[r²SCAN+rVV10//rev-vdW-DF2] SiH3 adsorbed on Si-terminated Mo3Si(110) precovered with 7.4 CH3 per nm², 1.35 nm² cell (remark: the same calculation in rev-vdW-DF2 missed its lab check on clean surfaces; the layer rearranges into a lower form than its reference): energy of formation from SiH4(g) and H2(g) = -0.50 eV, change in adsorption energy relative to the clean surface (positive = weaker binding) = 0.81 eV
[r²SCAN+rVV10//rev-vdW-DF2] H adatom on Co/Si-terminated CoSi(100) with 3.4 CH2CHCH2 per nm² preadsorbed, supercell area of 1.17 nm² (remark: the same calculation in rev-vdW-DF2 missed its lab check on clean surfaces; the slab's lower magnetic state isn't used): formation energy referenced to gas-phase H2 = -0.30 eV, change in adsorption energy relative to the clean surface (positive = weaker binding) = -0.02 eV
[RPBE//rev-vdW-DF2] Ni(acac) adsorbed on Al-terminated NiAl(100), acac: acetylacetonate (remark: the same calculation in rev-vdW-DF2 missed its lab check): formation energy (reference phases: Ni(s), CH4(g), H2O(g), H2(g)) = 4.06 eV
[HISS] Si_C near the interface of SiO2 on polar 4H-SiC faces, structure model 3, 6.4 Å into the 4H-SiC from interface 1, the Si face, (0001), of 4H-SiC against SiO2, at a site bonded to 4 Si, Fermi level at the VBM of 4H-SiC, against Si and graphite (remark: one site in one model; not checked against measurements): formation energy for a defect charge of +2 = 3.87 eV, formation energy for a defect charge of +1 = 3.72 eV, formation energy for a defect charge of 0 = 4.24 eV
[r²SCAN+rVV10//rev-vdW-DF2] AlH(CH3) adsorbed on Al-terminated RuAl(100) precovered with 1.9 PF3 per nm², 1.07 nm² cell (remark: the same calculation in rev-vdW-DF2 missed its lab check on clean surfaces): ΔEf vs. Al(s) and CH4(g) = -0.18 eV, change in adsorption energy relative to the clean surface (positive = weaker binding) = -0.40 eV
[HISS] interstitial O near the interface of Al2O3 on cation-terminated In0.5Ga0.5As(001), 9.0 Å into the In0.5Ga0.5As from interface 2, the lower cation-terminated (001) face of In0.5Ga0.5As against Al2O3, bonded to 1 As + 1 Ga at charge 0, bonded to 2 Ga + 2 In at charge -2, Fermi level at the VBM of In0.5Ga0.5As, against O2 molecules (remark: one site in one model; its depth differs with its charge; not checked against measurements): formation energy for a defect charge of -2 = 1.51 eV
[DFT-HSE06] As on Si's site near the interface of SiO2 on Si0.75Ge0.25(001) strained to Si, 1.2 Å into the amorphous SiO2 from interface 1, at a site bonded to 4 O, Fermi level at the VBM of Si0.75Ge0.25, against grey As and Si (remark: one site in one model; includes a wider rearrangement of the stack; not checked against measurements): formation energy for a defect charge of +1 = 5.17 eV, formation energy for a defect charge of 0 = 5.49 eV
[rev-vdW-DF2] Ir(CH2CHCHCH2)Cp adsorbed on Ir(111) precovered with 5.6 CO per nm², supercell area of 1.61 nm² (remark: this method missed its lab check on clean surfaces): formation energy (against Ir(CH2CHCHCH2)Cp(g)) = -1.03 eV, change in adsorption energy relative to the clean surface (positive = weaker binding) = -0.01 eV